According to r2SCAN meta-GGA, an O atom (of a hydroxyl; neighbours Ga at 1.92 Å (which has 5 O), Ga at 2.06 Å (5 O); H at 0.979 Å; 0.98 Å from the defect) at interstitial H (charge -1; as a hydroxyl; nearest metals Ga at 2.4 Å, Ga at 2.6 Å, Zn at 2.9 Å, In at 2.9 Å and Zn at 3.0 Å) in amorphous InGaZnO4 (remark: such values missed their lab check; a learned potential made the glass; it may ionize in a larger cell; metals trap two of the electrons, and in HSE06 such forms are almost never as stable as charge +1; includes a lasting rearrangement of the glass) has a quadrupole coupling C_Q of ¹⁷O of 7.16 MHz and a field-gradient asymmetry η of 0.72.